DFT results

According to RPBE + transition-state theory with r2SCAN vibrations, MoSi2 (molybdenum silicide) (space group I4/mmm, No. 139) (at stoichiometry) (remark: the same calculation in r2SCAN missed its lab check on diffusion in compounds; a lower path may exist; may not be converged with the cell's size) has an Ea(Df.u., ∥ c, 300 °C) for net transport of whole formula units, non-tracer of 8.09 eV, a lg(D∥c/(cm²/s)) for net, non-tracer transport of complete formula units, T = 100 °C of -106.1, a lg(D∥c/(cm²/s)) for net, non-tracer transport of complete formula units, T = 300 °C of -68.0 and a lg(D∥c/(cm²/s)) for net, non-tracer transport of complete formula units, T = 400 °C of -57.5.
At the r2SCAN-D4//ωB97X-D3(BJ) level, the gas-phase dissociation TaO(OH)(OtBu)2 → TaO(OtBu)2 + OH (remark: not checked against measurements) shows a bond dissociation energy D_0 of 5.43 eV.